{"compound": "3C-SiC", "space_group": "F-43m", "system": "Mg on C's site, charge +4, Mg relaxed off the site, like an interstitial beside a vacancy", "method": "HSE06 (partly with r2SCAN force constants) + T-matrix", "remark": "not checked against measurements; the defect's scattering is probably a little low; a weak resonance can come from the cell's size; from a small supercell, whose images affect the defect strongly", "resonant phonon-scattering frequency [THz]": 4.2}
{"compound": "O vacancy near the interface of SiO2 on a Si0.75Ge0.25(110) layer strained to the Si lattice", "system": "interface 2, depth 4.7 Å into a-SiO2, 2 silicon neighbors", "method": "r²SCAN", "remark": "one site in one model; one charge is only metastable; the same calculation in HSE06 missed its lab check", "transition level above valence band of Si0.75Ge0.25 (+2/+1) [eV]": -0.03, "transition level above valence band of Si0.75Ge0.25 (+2/0) [eV]": -1.48, "transition level above valence band of Si0.75Ge0.25 (+1/0) [eV]": -2.93}
{"compound": "fluorinated m-ZrO2(-111) with 18.0 F/nm²", "system": "ligand transfer F* + Si(CH3)4 → CH3* + SiF(CH3)3, which hands CH3 to a top Zr atom (originally bonded to 5 F and 3 O), A = 1.33 nm² per surface cell", "method": "r2SCAN+rVV10", "remark": "not checked against measurements; other bonds change too; the starting site has a lower form; the surface is metastable, as it has a lower form", "reaction energy (from the separated reactants to the adsorbed products, before desorption) [eV]": 0.19}
{"compound": "Ruddlesden-Popper Ba2HfO4", "system": "(001) film at +2% biaxial strain, space group P42/ncm, the ideal Ruddlesden-Popper cell's axes a ≤ b, single domain at 0 K and fixed strain", "method": "DFT-LDA", "remark": "not checked against measurements; functionals give different space groups", "permittivity between fields of ±1 MV/cm (normal to the film)": 17.0, "polarization induced by 1 MV/cm (normal to the film) [μC/cm²]": 1.42, "energy density stored at 1 MV/cm (normal to the film) [J/cm³]": 0.71}
{"compound": "clean 2×1-reconstructed Si(001) surface", "system": "band of the Ge-H stretch of GeH bonded to Ge and two Si (one mode per cell) at the reacting site after the step PH3(g) → PH2* + H* (at the two atoms of one dimer (bare Ge and bare Ge)), A_cell = 2.4 nm²", "method": "GGA-PBEsol", "remark": "the product may have lower forms", "mean length of the stretching bonds [Å]": 1.546}
{"compound": "reaction Ru(C6H6)(chd)* → Ru(cyclo[CCHCHCHCHCH])(chd)* + H* on Ru(0001) precovered with 5.0 O per nm²", "system": "1.59 nm² cell, chd: 1,3-cyclohexadiene", "method": "optB88-vdW//rev-vdW-DF2", "remark": "the same calculation in rev-vdW-DF2 missed its lab check on clean surfaces' barriers", "activation barrier from the adsorbed reactant [eV]": 0.58, "energy of the transition state less that on the clean surface, both relative to the gas [eV]": -0.04}
{"compound": "Al-substituted rutile TiO2 (8-f.u. supercell, 2 Al_Ti, 1 oxygen vacancy)", "system": "(101) film strained to lattice-match IrO2, minimum-energy configuration among those sampled, P1 space group, ideal rutile coordinate system", "method": "GGA-PBEsol", "remark": "not checked against measurements; undoped rutile TiO2 comes out much too soft; includes local shifts around the defects", "mean polar displacement of Ti along a [Å]": 0.043, "mean polar displacement of Ti along b [Å]": 0.039, "mean polar displacement of Ti along c [Å]": 0.046, "ionic polarization from formal charges [μC/cm²]": 13.3}
{"compound": "amorphous-phase Ga2O3", "system": "O atom (bonded to 3 Ga; 2.37 Å from the defect) at an O vacancy holding two H (charge 0; as two H on metals; the missing O was bonded to 4 Ga; nearest metals Ga at 1.8 Å, Ga at 2.1 Å, Ga at 2.2 Å, Ga at 2.3 Å and Ga at 3.2 Å)", "method": "r²SCAN", "remark": "such values missed their lab check; a learned potential made the glass", "quadrupole coupling C_Q of ¹⁷O [MHz]": 4.52, "field-gradient asymmetry η": 0.43}
{"compound": "otherwise H-covered AlN(0001)-2×2 with N adatoms", "system": "reaction C2H5* → C2H5(g) (desorption of a radical) at a surface N adatom, a neighbouring Al bears H, 1.00 nm² cell", "method": "r2SCAN+rVV10", "remark": "not checked against measurements", "desorption energy [eV]": 3.86}
{"compound": "amorphous HfO2 with 6.7 OH/nm²", "system": "reaction [C5H13O2Si]* + Ru(tmm)(CO)3 → [C5H13O2Si]Ru(tmm)(CO)2* + CO (Ru(tmm)(CO)3 = tricarbonyl(trimethylenemethane)ruthenium) at a full inhibitor layer of trimethoxy(propyl)silane (bound by Si(nPr)(OMe)3 + H* → SiC5H13O2* + CH4O; 2.5 per nm²), less one molecule per cell,, slab cell with a surface area of 1.19 nm²", "method": "rev-vdW-DF2//r2SCAN+rVV10", "remark": "not checked against measurements; one patch of a glass that a learned potential made", "reaction energy (from the separated reactants to the adsorbed products) [eV]": 0.89, "reaction energy (from the separated reactants to the separated products) [eV]": 1.04}
{"compound": "gaseous SnMe2Et⁺", "system": "singlet, cation of: ethyldimethyltin", "method": "ωB97X-D3(BJ)", "Hirshfeld charge on the Sn atom [e]": 0.84, "Hirshfeld charge on each methyl ligand [e]": 0.04, "Hirshfeld charge on the ethyl ligand [e]": 0.09}
{"compound": "an isolated pair of neutral Na and Ga atoms", "system": "lowest electronic state found, the interaction energy over the bare nuclei's repulsion", "method": "scalar-relativistic r2SCAN", "remark": "not checked against measurements", "screening function (1.6 Å apart)": 0.00177, "screening function (1.8 Å apart)": 0.00101, "screening function (2 Å apart)": 0.000515, "screening function (2.2 Å apart)": 0.000122, "screening function (2.4 Å apart)": -0.000134, "screening function (2.6 Å apart)": -0.000287}
{"compound": "the gas-phase reaction SiCl3(NSi2H6) → SiCl3 + NSi2H6", "system": "NSi2H6: disilylamido", "method": "ωB97M(2)//PBE0-D3(BJ)", "remark": "not checked against measurements", "bond dissociation enthalpy at 298 K [kJ/mol]": 493.6}
{"compound": "aqueous [Co(NH3)3(OH)(H2O)2]²⁺", "system": "octahedral, singlet", "method": "ωB97M-V/SMD//B3LYP-D4 with no outer waters", "intrinsic atomic orbital charge on Co [e]": 1.38, "mean intrinsic atomic orbital charge per ammonia ligand [e]": 0.30, "intrinsic atomic orbital charge on the hydroxide ligand [e]": -0.60, "mean intrinsic atomic orbital charge per water ligand [e]": 0.16, "intrinsic atomic orbital charge on the most positive H [e]": 0.442}
{"compound": "(110) surface of molybdenum with a 2×1 superstructure of oxygen in threefold hollows at half-monolayer coverage", "system": "F atom (bonded to B, and to Mo of the surface) of intact adsorbed BF3, θ = 0.89 nm⁻²", "method": "r2SCAN+rVV10", "bond length F-B [Å]": 1.49, "bond length F-Mo (to the surface) [Å]": 2.22, "height above the adsorbate-free surface's top heavy atom [Å]": 1.1}
{"compound": "clean Si(001)-2×1, strained by +1.5% in its plane", "system": "reaction Sn (adatom) + Si (top layer) → Sn (top layer) + Si (adatom) (incorporation of an adatom), 2.44 nm² cell", "method": "HSE06-D3(BJ)//r2SCAN+rVV10", "remark": "not checked against measurements", "incorporation energy (negative if favourable) [eV]": 0.20}
{"compound": "alpha-quartz SiO2", "space_group": "No. 154", "system": "substitutional Al impurity at the Si site, defect charge of -1", "method": "r²SCAN", "remark": "such values missed their lab check; the frozen core may make Si's shifts 10 to 20% too large", "initial-state Si 2p binding-energy shift from the perfect crystal (mean over 4 atoms 3.1 Å from the defect's centre) [eV]": -1.34}
{"compound": "gas-phase reaction BMe2(vinyl) → BHMe2 + C2H2", "method": "PBE0-D3(BJ)", "remark": "not checked against measurements", "activation enthalpy at 298 K (one step) [kJ/mol]": 221.7, "activation entropy at 298 K and 1 bar (one step) [J/(mol K)]": -14}
{"compound": "gas-phase ion-pair formation e⁻ + Si(OMe)3(OEt) → Si(OMe)2(OEt)⁺ + OCH3⁻ + e⁻", "method": "ωB97M-V//ωB97X-D3(BJ)", "remark": "not checked against measurements", "thermochemical threshold energy at 0 K [eV]": 9.76}
{"compound": "AlBrCl3_ads → AlBrCl2_ads + Cl_ads on aluminum-terminated Al3Ta(110)", "method": "rev-vdW-DF2", "remark": "this method puts whole depositions too far uphill", "reaction energy (each species adsorbed separately) [eV]": -0.18}
{"compound": "polar dissociation of an isolated InF2Cl molecule to InFCl⁺ and F⁻ by electron impact", "method": "PBE0-D3(BJ)//ωB97X-D3(BJ)", "remark": "not checked against measurements", "thermochemical threshold energy at 0 K [eV]": 9.57}
{"compound": "an isolated pair of neutral Na and Bi atoms", "system": "lowest electronic state found, relative to the separate atoms", "method": "scalar-relativistic MP2", "remark": "not checked against measurements; lacks spin-orbit coupling, which matters here", "interaction energy (0.9 Å apart) [eV]": 191.7, "interaction energy (1 Å apart) [eV]": 122.6, "interaction energy (1.1 Å apart) [eV]": 79.20, "interaction energy (1.2 Å apart) [eV]": 52.09, "interaction energy (1.3 Å apart) [eV]": 34.98, "interaction energy (1.4 Å apart) [eV]": 23.99}
{"compound": "decomposition of surface-bound C2H4 to surface-bound CH2CH and hydrogen adatom on Pt(111)", "method": "harmonic transition-state theory on optB88-vdW//rev-vdW-DF2", "remark": "the same calculation in rev-vdW-DF2 missed its lab check on barriers", "log10 of the forward rate constant in s⁻¹ (200 °C)": 5.1, "log10 of the forward rate constant in s⁻¹ (300 °C)": 6.4, "log10 of the forward rate constant in s⁻¹ (400 °C)": 7.4, "log10 of the backward rate constant in s⁻¹ (300 °C, per site at unit coverages)": 6.9, "log10 of the reaction probability per collision from the gas (300 °C)": 0.0}
{"compound": "amorphous Al2O3 with 7.2 OH/nm²", "system": "bis(ethylcyclopentadienyl)ruthenium adsorbed on a full inhibitor layer of acetylacetone (enol) (bound by Hacac + OH* → C5H7O2* + H2O; 3.6 per nm²), less one molecule per cell,, slab cell with a surface area of 1.11 nm²", "method": "transition-state theory on optB88-vdW//r2SCAN+rVV10", "remark": "not checked against measurements; one patch of a glass that a learned potential made; the slab has a lower form; with estimated vibrations", "Arrhenius activation energy of molecular desorption (250 °C) [eV]": 0.83, "log10 of the rate constant of molecular desorption in s⁻¹ (150 °C)": 8.3, "log10 of the rate constant of molecular desorption in s⁻¹ (250 °C)": 10.2, "log10 of the rate constant of molecular desorption in s⁻¹ (350 °C)": 11.5}
{"compound": "amorphous-phase InGaZnO4", "system": "O atom (bonded to 2 Ga and 1 Zn; 3.67 Å from the defect) at interstitial H (charge -1; as H on metal; nearest metals Zn at 1.7 Å, Ga at 1.8 Å, Zn at 2.7 Å, Ga at 2.9 Å and Zn at 3.0 Å)", "method": "HSE06 on r2SCAN geometries", "remark": "such values missed their lab check; a learned potential made the glass; usually not the lowest form at this charge", "quadrupole coupling C_Q of ¹⁷O [MHz]": 5.57}
{"compound": "F-43m SiGe containing 7.3×10²⁰ cm⁻³ of P_Ge defects (3.12% of Ge sites)", "system": "chemically ordered alloy, periodic neutral impurities, r2SCAN lattice of the undoped host, spin-orbit coupling neglected", "method": "HSE06 on r2SCAN geometries", "remark": "not checked against measurements", "shift of the valence band edge on doping (aligned at the host's cores) [eV]": -0.058, "spectral weight kept by the valence band edge [%]": 98, "share of the valence band edge on P [%]": 1.2, "shift of the conduction band edge on doping (aligned at the host's cores) [eV]": -0.076, "spectral weight kept by the conduction band edge [%]": 97, "share of the conduction band edge on P [%]": 3.8}
{"compound": "antipolar orthorhombic (Pbca) HfO2 co-doped with 6.25 cat.% La and 3.12 cat.% W", "system": "fully relaxed Hf29La2WO64 supercell, one special quasi-random structure", "method": "r2SCAN+rVV10", "effective coordination number of O": 3.3, "mean bond length of O [Å]": 2.131}
{"compound": "the reaction Al(C2H5)3F* → Al(C2H5)3* + F* on Al-terminated γ-TiAl(110)", "method": "harmonic transition-state theory on RPBE//rev-vdW-DF2", "remark": "the surface itself rearranges; DFT didn't follow the whole path", "log10 of the forward rate constant in s⁻¹ (200 °C)": -3.1, "log10 of the forward rate constant in s⁻¹ (300 °C)": -0.5, "log10 of the forward rate constant in s⁻¹ (400 °C)": 1.3, "log10 of the backward rate constant in s⁻¹ (300 °C, per site at unit coverages)": 6.6}
{"compound": "aqueous-phase Si–N bond breaking by HF in silicon nitride modeled by the Si(NH2)3-NHSiH3 cluster", "system": "3 additional explicit water molecules, 1 M etchant, associative mechanism", "method": "LC-ωPBE-D3(BJ)/SMD//B3LYP-D4", "remark": "this method missed its lab check; probably overstates the barrier, as another protonated group would leave first; ωB97M-V's Si-N barriers are far below those from measured etch rates", "Gibbs energy barrier at 25 °C (largest rise from the reactants or any minimum reached first) [kJ/mol]": 57.9, "log10 of the Eyring rate per bond in s⁻¹ (25 °C, 1 mol/L of etchant)": 2.6}
{"compound": "gaseous SiI(NMe2)3⁺", "system": "doublet, cation of: tris(dimethylamino)iodosilane", "method": "ωB97X-D3(BJ)", "lowest Hirshfeld spin population on one dimethylamido ligand": 0.00, "highest Hirshfeld spin population on one dimethylamido ligand": 0.49}
{"compound": "quartz-type GeO2", "system": "Ta interstitial defect", "method": "r²SCAN", "remark": "the guest may have taken a host atom's site", "distance from the Ta atom to its nearest neighbour, O (charge +4) [Å]": 1.85, "distance from the Ta atom to its nearest neighbour, O (charge +3) [Å]": 1.80, "distance from the Ta atom to its nearest neighbour, O (charge +1) [Å]": 1.81}
{"compound": "4-atom cobalt nucleus on clean WC(0001) (W-terminated)", "system": "most favorable adsorption geometry found, cluster unreacted with the surface", "method": "r2SCAN+rVV10", "remark": "this method missed its lab check", "binding energy per atom against isolated adatoms (positive if bound) [eV]": 0.08, "energy to detach one atom as an isolated adatom [eV]": 0.13, "binding energy per atom against free atoms (positive if bound) [eV]": 4.52, "energy to split into adsorbed clusters of 2 and 2 atoms [eV]": 0.61}